Simulation summary

oxidative attack of H2SO5 on the Si–Ge bond of the Si(GeH3)(OH)2–GeH3 cluster model of SiGe in water, 3 further explicit waters, etchant at 1 mol/L, its parts already together, multistep oxidation; ωB97M-V/SMD//B3LYP-D4 (remark: this method missed its lab check; the change with temperature is unreliable; ωB97M-V's barriers for Ge and SiGe are far above those from measured etch rates); Δ‡G at 80 °C (greatest increase from the reactants or any preceding local minimum): 89.4 kJ/mol; log10(k_Eyring/s⁻¹) per bond at 80 °C with 1 mol/L pre-associated etchant: -0.4; Δ‡G at 130 °C (greatest increase from the reactants or any preceding local minimum): 99.0 kJ/mol; log10(k_Eyring/s⁻¹) per bond at 130 °C with 1 mol/L pre-associated etchant: 0.1
NH4⁺-assisted hydrolysis of the Si-O bond in Si(OSiH3)3-OH, a cluster model of SiO2, in aqueous solution, 3 further explicit waters, etchant at 1 mol/L, associative path; ωB97M-V/SMD//B3LYP-D4 (remark: this method missed its lab check; the change with temperature is unreliable); Δ‡G at 80 °C (greatest increase from the reactants or any preceding local minimum): 105.3 kJ/mol; log10 k (Eyring, per bond, k in s⁻¹, 80 °C, 1 M etchant): -2.7
aqueous oxidation of the Si-As bond of SiF3-AsH2 (a cluster model of arsenic-doped silicon) by HO2⁻, 3 further explicit waters, etchant at 1 mol/L, multistep oxidation; ωB97M-V/SMD//B3LYP-D4 (remark: this method missed its lab check; the change with temperature is unreliable); Δ‡G at 80 °C (greatest increase from the reactants or any preceding local minimum): 47.1 kJ/mol; log10 k (Eyring, per bond, k in s⁻¹, 80 °C, 1 M etchant): 5.9
reaction of aqueous NH2O⁻ with Si(OSiH3)2(SiH3)-H (a cluster model of the native oxide on silicon) that breaks the Si-H bond, 3 further explicit waters, etchant at 1 mol/L, associative path; ωB97M-V/SMD//B3LYP-D4 (remark: this method missed its lab check; the change with temperature is unreliable); Δ‡G at 80 °C (greatest increase from the reactants or any preceding local minimum): 52.1 kJ/mol; log10 k (Eyring, per bond, k in s⁻¹, 80 °C, 1 M etchant): 5.2
the aqueous cleavage of the Hf-O bond of Hf(OH)3-OY(OH)2(H2O) (a cluster model of doped or mixed HfO2) by water, 3 further explicit waters, in pure water, hydrolysis; ωB97M-V/SMD//B3LYP-D4 (remark: this method missed its lab check; the change with temperature is unreliable; the metal has fewer neighbors than in many solids, so may react far more easily than its film; the metal may hold too few waters; ωB97M-V's barriers on metals are below measured ones; forms with a further bridge, which can be much lower, were left out); Δ‡G at 80 °C (greatest increase from the reactants or any preceding local minimum): 41.5 kJ/mol; log10 of the reaction rate per bond in 1/s from the Eyring equation for pure water at 80 °C: 6.7; Δ‡G at 160 °C (greatest increase from the reactants or any preceding local minimum): 40.7 kJ/mol; log10 of the reaction rate per bond in 1/s from the Eyring equation for pure water at 160 °C: 8.0
aqueous Mo–N bond cleavage by H2O in MoO2(OH)-NHMoO2OH (oxidized Mo nitride surface cluster), 3 further explicit waters, in pure water, hydrolysis; ωB97M-V/SMD//B3LYP-D4 (remark: this method missed its lab check; the change with temperature is unreliable; the metal has fewer neighbors than in many solids, so may react far more easily than its film; the metal may hold too few waters; ωB97M-V's barriers on metals are below measured ones; forms with a further bridge, which can be much lower, were left out); Δ‡G at 80 °C (greatest increase from the reactants or any preceding local minimum): 24.2 kJ/mol; log10 of the reaction rate per bond in 1/s from the Eyring equation for pure water at 80 °C: 9.3; Δ‡G at 160 °C (greatest increase from the reactants or any preceding local minimum): 27.6 kJ/mol; log10 of the reaction rate per bond in 1/s from the Eyring equation for pure water at 160 °C: 9.6
aqueous oxidation of the Si-H bond of SiH2(NH2)-H (a cluster model of hydrogen-rich nitride or polysilazane) by peracetic acid, 3 further explicit waters, etchant at 1 mol/L, multistep oxidation; ωB97M-V/SMD//B3LYP-D4 (remark: this method missed its lab check; the change with temperature is unreliable; probably overstates the barrier, as another protonated group would leave first); Δ‡G at 80 °C (greatest increase from the reactants or any preceding local minimum): 69.1 kJ/mol; log10 k (Eyring, per bond, k in s⁻¹, 80 °C, 1 M etchant): 2.6
aqueous cleavage of the Si-O bond of Si(OH)F2-OH by HO2⁻ (keeping its O-O bond), 3 further explicit waters, etchant at 1 mol/L, associative path; ωB97M-V/SMD//B3LYP-D4 (remark: this method missed its lab check; the change with temperature is unreliable); overall free-energy barrier ΔG‡ (80 °C, largest climb from the reactants or any earlier minimum, even an off-pathway one): 91.6 kJ/mol; log10 k (Eyring, per bond, k in s⁻¹, 80 °C, 1 M etchant): -0.7